First-principles data

We ran DFT (PBEsol) on Be1 Cd3 S3 Te1 (R3m) and found that its shear modulus (Hill average) is 21.73 GPa, its Young's modulus (Hill average) is 58.22 GPa, its elastic constant C11 is 90.45 GPa, its elastic constant C12 is 42.76 GPa and its elastic constant C13 is 43.16 GPa.
When Hg1 Mg2 S4 Zn1 (P-42m) is calculated with PET-OMat-S (machine-learned potential), the shear modulus (Hill average) is 21.04 GPa, the Young's modulus (Hill average) is 56.15 GPa, the elastic constant C11 is 74.62 GPa, the elastic constant C12 is 48.62 GPa, the elastic constant C13 is 47.81 GPa and the elastic constant C33 is 71.08 GPa.
When Al1 As2 Ga2 P1 (I-4m2) is calculated with PET-OMAD-S (machine-learned potential), the shear modulus (Hill average) is 37.22 GPa, the Young's modulus (Hill average) is 94.68 GPa, the elastic constant C11 is 127.7 GPa, the elastic constant C12 is 27.62 GPa, the elastic constant C13 is 52.39 GPa and the elastic constant C33 is 102.8 GPa.
We ran SevenNet-l3i5 (machine-learned potential) on Hg1 S3 Se1 Zn3 (Pm) and found that its shear modulus (Hill average) is 21.43 GPa, its Young's modulus (Hill average) is 57.29 GPa, its highest zone-centre vibration of the computed cell is 282.1 cm⁻¹, its Poisson's ratio (Hill average) is 0.337, its longitudinal speed of sound in a polycrystal is 4.075 km/s and its transverse speed of sound in a polycrystal is 2.022 km/s.
We ran PET-OMAD-S+D3(BJ) (machine-learned potential) on InPS2Se2 (C2) and found that its shear modulus (Hill average) is 13.51 GPa, its Young's modulus (Hill average) is 35.03 GPa, its Poisson's ratio (Hill average) is 0.296, its longitudinal speed of sound in a polycrystal is 3.290 km/s, its transverse speed of sound in a polycrystal is 1.770 km/s and its elastic Debye temperature is 205.1 K.
We ran r2SCAN meta-GGA on Ca3CdF8 (Pm-3m) and found that its shear modulus (Hill average) is 41.85 GPa, its Young's modulus (Hill average) is 109.7 GPa, its highest zone-centre vibration of the computed cell is 403.4 cm⁻¹, its energy of mixing from CaF2 and CdF2 in the Fm-3m structure is 1.876 meV/atom, its Poisson's ratio (Hill average) is 0.310 and its longitudinal speed of sound in a polycrystal is 6.194 km/s.
When Ga2 Ru1 Zn1 (P4/mmm) is calculated with PET-OMAD-S (machine-learned potential) (remark: doubtful: it relaxed to a cell whose proportions differ from the given one's by over 8%), the shear modulus (Hill average) is 42.72 GPa, the Young's modulus (Hill average) is 117.0 GPa, the elastic constant C11 is 174.7 GPa, the elastic constant C12 is 131.1 GPa, the elastic constant C13 is 139.2 GPa and the elastic constant C33 is 180.9 GPa.
We ran MACE-MPA-0 (machine-learned potential) on Al5 Co2 Ru3 (P2/m) and found that its shear modulus (Hill average) is 118.1 GPa, its Young's modulus (Hill average) is 292.4 GPa, its Poisson's ratio (Hill average) is 0.238, its longitudinal speed of sound in a polycrystal is 6.927 km/s, its transverse speed of sound in a polycrystal is 4.061 km/s and its elastic Debye temperature is 571.6 K.
We ran MACE-MPA-0 (machine-learned potential) on Co2 Ge1 Ni2 Si1 (P4mm) and found that its shear modulus (Hill average) is 44.22 GPa, its Young's modulus (Hill average) is 122.3 GPa, its elastic constant C11 is 196.8 GPa, its elastic constant C12 is 180.7 GPa, its elastic constant C13 is 133.4 GPa and its elastic constant C33 is 287.9 GPa.
When La1 Pt2 Zn2 (P4/mmm) is calculated with MACE-MPA-0 (machine-learned potential), the shear modulus (Hill average) is 29.35 GPa, the Young's modulus (Hill average) is 79.94 GPa, the elastic constant C11 is 136.4 GPa, the elastic constant C12 is 46.51 GPa, the elastic constant C13 is 87.22 GPa and the elastic constant C33 is 199.3 GPa.
We ran SevenNet-0 (machine-learned potential) on Ca1 O3 (Aea2) and found that its shear modulus (Hill average) is 25.87 GPa, its Young's modulus (Hill average) is 69.00 GPa, its Poisson's ratio (Hill average) is 0.334, its longitudinal speed of sound in a polycrystal is 6.041 km/s, its transverse speed of sound in a polycrystal is 3.019 km/s and its elastic Debye temperature is 430.2 K.
We ran PET-MAD-S 1.6 (machine-learned potential) on Li3 P1 Se4 (Pmn21) and found that its shear modulus (Hill average) is 11.17 GPa, its Young's modulus (Hill average) is 29.62 GPa, its Poisson's ratio (Hill average) is 0.326, its longitudinal speed of sound in a polycrystal is 3.617 km/s, its transverse speed of sound in a polycrystal is 1.838 km/s and its elastic Debye temperature is 215.4 K.
When Al2 As2 B1 Sb1 (Pm) is calculated with MACE-MPA-0 (machine-learned potential), the shear modulus (Hill average) is 33.13 GPa, the Young's modulus (Hill average) is 86.94 GPa, the Poisson's ratio (Hill average) is 0.312, the Vickers hardness (empirical estimate) is 5.003 GPa, the longitudinal speed of sound in a polycrystal is 5.318 km/s and the transverse speed of sound in a polycrystal is 2.780 km/s.
We ran MACE-MPA-0 (machine-learned potential) on Mo3 Pt1 Ti4 (Pmmm) and found that its shear modulus (Hill average) is 48.05 GPa, its Young's modulus (Hill average) is 131.1 GPa, its Poisson's ratio (Hill average) is 0.364, its longitudinal speed of sound in a polycrystal is 5.022 km/s, its transverse speed of sound in a polycrystal is 2.324 km/s and its elastic Debye temperature is 311.0 K.
We ran PET-MAD-S 1.6 (machine-learned potential) on Mg2Pt3Zn3 (Amm2) and found that its shear modulus (Hill average) is 54.34 GPa, its Young's modulus (Hill average) is 142.4 GPa, its Poisson's ratio (Hill average) is 0.310, its longitudinal speed of sound in a polycrystal is 4.196 km/s, its transverse speed of sound in a polycrystal is 2.201 km/s and its elastic Debye temperature is 294.9 K.
When In8 N5 P3 (P3m1) is calculated with DFT (PBEsol), the shear modulus (Hill average) is 37.36 GPa, the Young's modulus (Hill average) is 99.17 GPa, the elastic constant C11 is 146.6 GPa, the elastic constant C12 is 69.13 GPa, the elastic constant C13 is 66.59 GPa and the elastic constant C33 is 164.9 GPa.
When Nb3Sb (Pm-3n) (at 4 GPa) is calculated with PET-OMAD-S (machine-learned potential), the shear modulus (Hill average) is 89.80 GPa, the Young's modulus (Hill average) is 231.6 GPa, the elastic constant C11 is 332.1 GPa, the elastic constant C12 is 108.8 GPa, the elastic constant C44 is 77.60 GPa and the Poisson's ratio (Hill average) is 0.289.
We ran rigid-ion Morse (force field) on Mg4SiGeO8 (F-43m) and found that its shear modulus (Hill average) is 89.30 GPa, its Young's modulus (Hill average) is 228.8 GPa, its elastic constant C11 is 272.2 GPa, its elastic constant C12 is 125.4 GPa, its elastic constant C44 is 101.8 GPa and its Poisson's ratio (Hill average) is 0.281.
We ran rigid-ion Morse (force field) on Mg2 O4 Zr1 (Imma) and found that its shear modulus (Hill average) is 61.00 GPa, its Young's modulus (Hill average) is 160.5 GPa, its Poisson's ratio (Hill average) is 0.316, its longitudinal speed of sound in a polycrystal is 7.503 km/s, its transverse speed of sound in a polycrystal is 3.893 km/s and its elastic Debye temperature is 566.4 K.
When Cu1 Ga3 P2 Te2 (P-4m2) is calculated with DFT (PBEsol), the shear modulus (Hill average) is 35.60 GPa, the Young's modulus (Hill average) is 91.17 GPa, the elastic constant C11 is 124.5 GPa, the elastic constant C12 is 30.01 GPa and the elastic constant C13 is 52.67 GPa.
When Al6NP5 (P3m1) is calculated with PET-MAD-S 1.6 (machine-learned potential), the shear modulus (Hill average) is 46.22 GPa, the Young's modulus (Hill average) is 118.5 GPa, the elastic constant C11 is 148.9 GPa, the elastic constant C12 is 70.37 GPa, the elastic constant C13 is 45.42 GPa and the elastic constant C33 is 197.4 GPa.
When Cd4 Mg1 Se5 (I-4) is calculated with PET-OMAD-S+D3(BJ) (machine-learned potential), the shear modulus (Hill average) is 12.83 GPa, the Young's modulus (Hill average) is 35.71 GPa, the elastic constant C11 is 68.58 GPa, the elastic constant C12 is 45.88 GPa, the elastic constant C13 is 50.28 GPa and the elastic constant C33 is 63.68 GPa.
When La1 Pd1 Si1 Zn2 (I4mm) is calculated with MACE-MPA-0 (machine-learned potential), the shear modulus (Hill average) is 29.69 GPa, the Young's modulus (Hill average) is 79.17 GPa, the elastic constant C11 is 115.8 GPa, the elastic constant C12 is 47.99 GPa, the elastic constant C13 is 69.43 GPa and the elastic constant C33 is 108.8 GPa.
We ran PET-OMat-S (machine-learned potential) on NiCu2Si (I-4m2) and found that its shear modulus (Hill average) is 50.24 GPa, its Young's modulus (Hill average) is 136.8 GPa, its elastic constant C11 is 195.9 GPa, its elastic constant C12 is 151.8 GPa, its elastic constant C13 is 144.7 GPa and its elastic constant C33 is 206.6 GPa.
When Al2 Se4 Te1 (I4/m) is calculated with PET-OMAD-S (machine-learned potential), the shear modulus (Hill average) is 22.00 GPa, the Young's modulus (Hill average) is 50.46 GPa, the elastic constant C11 is 46.67 GPa, the elastic constant C12 is -0.65 GPa, the elastic constant C13 is 13.81 GPa and the elastic constant C33 is 84.18 GPa.
When Al1 La1 Sn1 (P63/mmc) is calculated with SevenNet-0 (machine-learned potential), the shear modulus (Hill average) is 16.59 GPa, the Young's modulus (Hill average) is 45.32 GPa, the elastic constant C11 is 88.74 GPa, the elastic constant C12 is 57.60 GPa, the elastic constant C13 is 39.89 GPa and the elastic constant C33 is 66.62 GPa.
We ran PET-MAD-S 1.6 (machine-learned potential) on Br4 In1 K1 Tl2 (P2/m) and found that its shear modulus (Hill average) is 6.03 GPa, its Young's modulus (Hill average) is 16.25 GPa, its Poisson's ratio (Hill average) is 0.348, its longitudinal speed of sound in a polycrystal is 2.276 km/s, its transverse speed of sound in a polycrystal is 1.100 km/s and its elastic Debye temperature is 110.7 K.
When MgCdHg3S5 (R3m) is calculated with PET-MAD-S 1.6 (machine-learned potential), the shear modulus (Hill average) is 13.76 GPa, the Young's modulus (Hill average) is 38.16 GPa, the elastic constant C11 is 79.62 GPa, the elastic constant C12 is 47.36 GPa, the elastic constant C13 is 41.34 GPa and the elastic constant C33 is 84.35 GPa.
We ran r2SCAN meta-GGA on K2 Nb1 O6 Ta1 (R3m) and found that its shear modulus (Hill average) is 48.96 GPa, its Young's modulus (Hill average) is 132.2 GPa, its elastic constant C11 is 266.3 GPa, its elastic constant C12 is 106.6 GPa and its elastic constant C13 is 77.25 GPa.
We ran DFT (PBEsol) on Sr2RuInO6 (Fm-3m) (remark: not the ground state) and found that its shear modulus (Hill average) is 70.31 GPa, its Young's modulus (Hill average) is 183.9 GPa, its elastic constant C11 is 302.6 GPa, its elastic constant C12 is 87.98 GPa, its elastic constant C44 is 52.64 GPa and its largest spin moment on one atom is 1.640 μB.
We ran PBEsol+D3(BJ)-ATM+SOC on Ag1 Na1 Po1 (P4/nmm) and found that its shear modulus (Hill average) is 6.08 GPa, its Young's modulus (Hill average) is 17.21 GPa, its elastic constant C11 is 60.97 GPa, its elastic constant C12 is 15.04 GPa, its elastic constant C13 is 25.03 GPa and its elastic constant C33 is 50.30 GPa.
We ran SevenNet-l3i5 (machine-learned potential) on As2 Cd1 O6 Pb1 (R3) and found that its shear modulus (Hill average) is 6.75 GPa, its Young's modulus (Hill average) is 18.55 GPa, its elastic constant C11 is 62.68 GPa, its elastic constant C12 is 33.75 GPa, its elastic constant C13 is 4.65 GPa and its elastic constant C33 is 33.35 GPa.